Computed values

At the r2SCAN level, In3AlP2Sb2 [P3m1] shows a softest optical mode frequency at q = 0 (negative if unstable) of 27.77 cm^-1.

At the r2SCAN level, KAgH₂F₄ [I422, No. 97] shows a calculated VBM–CBM gap of 3.33 eV.

At the PBEsol level, Ba₂LaTaO₆ [C2/m, No. 12] (-2% (001) biaxial strain) shows a strain-induced change in total energy of 6.986 meV/atom and an average in-plane stress (σxx + σyy)/2 (tensile > 0) of -3.582 GPa.

According to evGW0@r²SCAN, Cd₃Mg₃Se₅Te [P3m1, No. 156] has a calculated VBM–CBM gap of 2.36 eV.

At the PBEsol level, Mg4SnSiO8 [P3m1] shows a ΔHf of -2.47 eV per atom.

At the SevenNet-0 (machine-learned potential) level, Sc4PS4 [I4/m] shows a ΔHf of -1.84 eV per atom.

At the PBEsol level, Na₂InRhCl₆ [R3, No. 146] shows an arithmetic mean of the Voigt and Reuss shear moduli of 8.39 GPa, an E_Hill of 21.64 GPa, a second-order elastic constant C11 of 40.83 GPa, a second-order elastic constant C12 of 18.26 GPa, a second-order elastic constant C13 of 7.17 GPa and a second-order elastic constant C33 of 20.71 GPa.

According to r2SCAN, InGa4P5 [R3m] has a softest optical mode frequency at q = 0 (negative if unstable) of 49.98 cm^-1.

At the rMS-RPBEl level, Fr₂Se₃ [Cmc2₁, No. 36] shows a volume of 47.8 Å3/atom.

According to PBEsol, Ra₂ZnSeO₆ [Fm3̄m, No. 225] has a ΔHf of -1.75 eV per atom.

At the PBEsol+DMFT level, WC-type VN shows a max. long-lived d moment (PM state) of 0.057 Bohr magnetons, a largest instantaneous d-shell moment m_inst of 1.665 Bohr magnetons and a quasiparticle mass enhancement 1/Z of 1.236.

According to SOGGA, LaCu4In [F-43m] has a ΔHf of -0.22 eV per atom.

According to PBEsol, ZnInGa [P4/nmm, No. 129] (remark: without LO-TO splitting) has a top zone-centre optical mode of 170 cm^-1.

At the HSE06 level, NaAg₂Cl₃ [I4/mmm, No. 139] shows a calculated VBM–CBM gap of 2.89 eV.

According to r2SCAN, Lu₃InS [Pm3̄m, No. 221] has a mean density of states in a window of roughly ±0.2 eV centred on EF of 0.439 states/eV per atom, an unscreened plasma energy averaged over polarisation directions of 3.331 eV and an orientationally averaged ρλ figure of merit of 22.75 10⁻¹⁶ Ω m².

At the HSEsol level, Al₅P₃Se₃ [Pmm2, No. 25] shows a conduction-band effective mass of 0.36 m_e.